DFT results

Co5Pd (space group P-3m1)
functional: PET-OMat-S (machine-learned potential)
elastic constant C44: 76.22 GPa
VRH Poisson's ratio: 0.281
longitudinal wave speed c_L in a polycrystal: 5.629 km s⁻¹
aggregate shear-wave velocity V_S: 3.106 km s⁻¹
Debye temperature from elastic wave velocities: 453.1 K

Y6GaSb2 (space group P-62m)
functional: PET-OMat-S (machine-learned potential)
elastic constant C44: 43.59 GPa
VRH Poisson's ratio: 0.274
longitudinal wave speed c_L in a polycrystal: 4.250 km s⁻¹
aggregate shear-wave velocity V_S: 2.373 km s⁻¹
Debye temperature from elastic wave velocities: 259.2 K

Co3GaIn3 (space group R-3m)
functional: SevenNet-l3i5 (machine-learned potential)
elastic constant C44: 32.80 GPa
maximum phonon frequency at Γ (simulation cell): 248.6 cm-1
VRH Poisson's ratio: 0.366
longitudinal wave speed c_L in a polycrystal: 4.386 km s⁻¹
aggregate shear-wave velocity V_S: 2.014 km s⁻¹
Debye temperature from elastic wave velocities: 266.3 K

FeCo3Ni3 (space group R3m)
functional: MEAM (force field)
elastic constant C44: 75.86 GPa
VRH Poisson's ratio: 0.322
longitudinal wave speed c_L in a polycrystal: 6.133 km s⁻¹
aggregate shear-wave velocity V_S: 3.142 km s⁻¹
Debye temperature from elastic wave velocities: 469.4 K

Sc2Co3In (space group P6_3/mmc)
functional: PET-OMat-S (machine-learned potential)
elastic constant C44: 12.95 GPa
maximum phonon frequency at Γ (simulation cell): 291.0 cm-1
VRH Poisson's ratio: 0.382
longitudinal wave speed c_L in a polycrystal: 4.738 km s⁻¹
aggregate shear-wave velocity V_S: 2.068 km s⁻¹
Debye temperature from elastic wave velocities: 278.0 K

HgGa2Po4 (space group I-42m)
functional: PET-MAD-S 1.6 (machine-learned potential)
elastic constant C44: 17.67 GPa
VRH Poisson's ratio: 0.308
longitudinal wave speed c_L in a polycrystal: 2.476 km s⁻¹
aggregate shear-wave velocity V_S: 1.304 km s⁻¹
Debye temperature from elastic wave velocities: 133.6 K

Mg3RhAg2 (space group P-3m1)
functional: MACE-MPA-0 (machine-learned potential)
elastic constant C44: 25.90 GPa
VRH Poisson's ratio: 0.319
longitudinal wave speed c_L in a polycrystal: 4.241 km s⁻¹
aggregate shear-wave velocity V_S: 2.185 km s⁻¹
Debye temperature from elastic wave velocities: 282.2 K

Ta5Mo4Co (space group P4/mmm)
functional: MACE-MPA-0 (machine-learned potential)
elastic constant C44: 50.54 GPa
VRH Poisson's ratio: 0.358
longitudinal wave speed c_L in a polycrystal: 5.075 km s⁻¹
aggregate shear-wave velocity V_S: 2.387 km s⁻¹
Debye temperature from elastic wave velocities: 314.9 K

Mg2AgGaSe4 (space group I-42m)
functional: r2SCAN
elastic constant C44: 24.64 GPa
VRH Poisson's ratio: 0.349
longitudinal wave speed c_L in a polycrystal: 4.170 km s⁻¹
aggregate shear-wave velocity V_S: 2.007 km s⁻¹
Debye temperature from elastic wave velocities: 228.0 K

ordered Zr0.8Ti0.2N (space group I4/m)
functional: MACE-MPA-0 (machine-learned potential)
elastic constant C44: 108.7 GPa
VRH Poisson's ratio: 0.282
longitudinal wave speed c_L in a polycrystal: 7.907 km s⁻¹
aggregate shear-wave velocity V_S: 4.354 km s⁻¹
Debye temperature from elastic wave velocities: 634.9 K

BaBeAsH (space group P3m1)
functional: HSE06
elastic constant C44: 49.09 GPa
VRH Poisson's ratio: 0.194
longitudinal wave speed c_L in a polycrystal: 4.796 km s⁻¹
aggregate shear-wave velocity V_S: 2.955 km s⁻¹
Debye temperature from elastic wave velocities: 368.7 K

BaSrO2 (space group P4/mmm)
functional: r2SCAN
elastic constant C44: 42.46 GPa
VRH Poisson's ratio: 0.267
longitudinal wave speed c_L in a polycrystal: 5.108 km s⁻¹
aggregate shear-wave velocity V_S: 2.879 km s⁻¹
Debye temperature from elastic wave velocities: 355.0 K

BaZn2Al (space group R3m)
functional: MACE-MPA-0 (machine-learned potential)
elastic constant C44: 19.14 GPa
VRH Poisson's ratio: 0.263
longitudinal wave speed c_L in a polycrystal: 3.871 km s⁻¹
aggregate shear-wave velocity V_S: 2.194 km s⁻¹
Debye temperature from elastic wave velocities: 245.6 K

Cs2InBr5 (space group I4mm)
functional: HSE06
elastic constant C44: 3.48 GPa
VRH Poisson's ratio: 0.350
longitudinal wave speed c_L in a polycrystal: 1.744 km s⁻¹
aggregate shear-wave velocity V_S: 0.837 km s⁻¹
Debye temperature from elastic wave velocities: 79.58 K

Fe5Pt4 (space group I4/mmm)
functional: PET-OMat-S (machine-learned potential)
elastic constant C44: 200.0 GPa
VRH Poisson's ratio: 0.324
longitudinal wave speed c_L in a polycrystal: 6.011 km s⁻¹
aggregate shear-wave velocity V_S: 3.066 km s⁻¹
Debye temperature from elastic wave velocities: 439.7 K

Mg2OS (space group I-42d)
functional: MACE-MPA-0+D3(BJ) (machine-learned potential)
elastic constant C44: 42.02 GPa
VRH Poisson's ratio: 0.369
longitudinal wave speed c_L in a polycrystal: 6.489 km s⁻¹
aggregate shear-wave velocity V_S: 2.954 km s⁻¹
Debye temperature from elastic wave velocities: 390.0 K

PtGaAl4 (space group I4_1/amd)
functional: PET-OMat-S (machine-learned potential)
elastic constant C44: 60.55 GPa
VRH Poisson's ratio: 0.259
longitudinal wave speed c_L in a polycrystal: 5.221 km s⁻¹
aggregate shear-wave velocity V_S: 2.977 km s⁻¹
Debye temperature from elastic wave velocities: 376.3 K

Cu4ZrS4 (space group I-42m)
functional: MACE-MPA-0 (machine-learned potential)
elastic constant C44: 33.88 GPa
VRH Poisson's ratio: 0.280
longitudinal wave speed c_L in a polycrystal: 4.992 km s⁻¹
aggregate shear-wave velocity V_S: 2.761 km s⁻¹
Debye temperature from elastic wave velocities: 345.1 K

Li2PbMnCl6 (space group R-3)
functional: PET-OMat-S (machine-learned potential)
elastic constant C44: 10.88 GPa
maximum phonon frequency at Γ (simulation cell): 265.3 cm-1
VRH Poisson's ratio: 0.325
longitudinal wave speed c_L in a polycrystal: 3.524 km s⁻¹
aggregate shear-wave velocity V_S: 1.796 km s⁻¹
Debye temperature from elastic wave velocities: 206.1 K

Hg2SnGeP4 (space group I-4)
functional: MACE-MPA-0+D3(BJ) (machine-learned potential)
elastic constant C44: 27.15 GPa
maximum phonon frequency at Γ (simulation cell): 340.0 cm-1
VRH Poisson's ratio: 0.368
longitudinal wave speed c_L in a polycrystal: 4.109 km s⁻¹
aggregate shear-wave velocity V_S: 1.879 km s⁻¹
Debye temperature from elastic wave velocities: 219.9 K

CrTiHfN3 (space group P3m1)
functional: MACE-MPA-0 (machine-learned potential)
remark: not the ground state
elastic constant C44: 122.5 GPa
VRH Poisson's ratio: 0.296
longitudinal wave speed c_L in a polycrystal: 6.640 km s⁻¹
aggregate shear-wave velocity V_S: 3.573 km s⁻¹
Debye temperature from elastic wave velocities: 555.4 K

NaBaAgSnSe4 (space group I-4)
functional: PET-MAD-S 1.6 (machine-learned potential)
elastic constant C44: 14.18 GPa
VRH Poisson's ratio: 0.313
longitudinal wave speed c_L in a polycrystal: 3.192 km s⁻¹
aggregate shear-wave velocity V_S: 1.666 km s⁻¹
Debye temperature from elastic wave velocities: 180.2 K

Ag3Cu4 (space group R-3m)
functional: EAM (force field)
elastic constant C44: 34.16 GPa
VRH Poisson's ratio: 0.352
longitudinal wave speed c_L in a polycrystal: 4.566 km s⁻¹
aggregate shear-wave velocity V_S: 2.181 km s⁻¹
Debye temperature from elastic wave velocities: 301.2 K

Ni7Ge (space group P-6m2)
functional: PET-OMat-S (machine-learned potential)
elastic constant C44: 48.89 GPa
VRH Poisson's ratio: 0.349